Computed values

Compound & Space group & Case & Functional & Average DOS within approximately ±0.2 eV of the Fermi level [states/eV per atom] \\
\hline
AuInSb2 & P-4m2 & at the lattice parameters of InGaSb2 & TPSS & 0.534 \\